| Formula | System | Theory | Remark | Result |
|---|---|---|---|---|
| decomposition of chemisorbed or physisorbed CH3NCH to surface-bound CH3NC and H on Al/Ir-terminated IrAl(110) | - | rev-vdW-DF2 | not checked against measurements | surface reaction energy ΔE, each adsorbate in its own cell -0.20 eV |
| amorphous Ta3N5 | reaction Ta-N + HF → Ta-F + H-N of one molecule with one Ta-N bond, at one 2.08 Å bond picked for a low transition state, with the attacked Ta bonded to 6 N, and the leaving N to 3 Ta at angles of 90° and 100° to the bond | PBE0-D3(BJ) on r²SCAN+rVV10 geometries | the same calculation in r2SCAN+rVV10 missed its lab check on reaction energies; a learned potential made the glass; the search is unsure in glasses with a metal; the molecule falls apart with no barrier; the attacked bond doesn't fully break | product-state energy with the free molecule plus empty glass as the zero of energy (negative = more stable) -1.18 eV |